DFT results

In1 Lu2 Pd2 (#127), r²SCAN geometry; r²SCAN + SOC + Boltzmann transport with a constant mean free path (remark: the same calculation in r2SCAN missed its lab check); apparent carrier concentration from the magnitude of the mean Hall coefficient at 295 K 3.60 ×10²² cm⁻³; Hall mobility at 295 K divided by the mean free path in nm 0.862 cm²/Vs
Nb(110) with a terrace Cl coverage of 3.3 nm⁻², etch step *NbO + *Cl → NbOCl(g) (the Nb is an adatom, and takes Cl from the terrace), surface area of 1.23 nm² per cell; r²SCAN+rVV10 (remark: not checked against measurements; the open-shell product is less sure); overall energy barrier, desorption included (largest energy rise from any state to any later state) 5.81 eV
gaseous RuEt, name: ethylruthenium; ωB97X-D3(BJ) (remark: a species has a lower, rearranged form); Hirshfeld partial charge on ruthenium 0.22 e; total Hirshfeld charge of the C₂H₅ ligand -0.22 e; Hirshfeld spin population on the Ru atom 2.92; Hirshfeld spin pop. on Et 0.09
the gas-phase dissociative ionization e⁻ + SiH3(iPr) → SiH3⁺ + iPr + 2 e⁻; ωB97M-V//ωB97X-D3(BJ) (remark: not checked against measurements); thermodynamic threshold (T = 0 K) 11.43 eV
amorphous Ga-Zn mixed oxide with a molar Ga-to-Zn ratio of 5:1, Ga atom (bonded to 4 O; 3.49 Å from the defect) at interstitial H (charge -1; as a hydroxyl; nearest metals Ga at 2.4 Å, Ga at 2.6 Å, Ga at 2.6 Å, Ga at 2.8 Å and Zn at 2.8 Å); r²SCAN (remark: not checked against measurements; a learned potential made the glass; it may ionize in a larger cell; metals trap two of the electrons, and in HSE06 such forms are almost never as stable as charge +1; includes a lasting rearrangement of the glass; without the cell's charged background, about 0.2 eV higher per unit of positive charge; with the core hole its sign may differ); initial-state Ga 1s core-level shift (CLS) from the mean Ga binding energy in the defect-free film 0.12 eV; ΔE_B(Ga 1s, initial state) with respect to the same site in the defect-free cell 0.10 eV
gas-phase dissociation AlMeCl2⁺ → AlCl2 + CH3⁺; ωB97M-V//ωB97X-D3(BJ) (remark: not checked against measurements); ΔE_diss(0 K) 3.16 eV
the gas-phase reaction SiMe3(nPr) → SiHMe3 + propene; r²SCAN-D4//PBE0-D3(BJ) (remark: not checked against measurements); ΔH^‡(298 K), single step 340.0 kJ mol⁻¹
bare Co(0001) surface, MoCl5 adsorbed on a full inhibitor layer of 3-hexyne (bound by hexyne → C6H9* + ½ H2; 3.4 per nm²), surface cell area 1.47 nm², p = 10 Pa; transition-state theory on optB88-vdW//r²SCAN+rVV10 (remark: not checked against measurements; each molecule is taken to wait as the bound ion; the adsorbed precursor is ionized, so this holds only at about one per cell; with estimated vibrations); log10(equilibrium coverage) of the molecularly adsorbed species at 400 °C, as a fraction of sites and with reactions neglected -1.7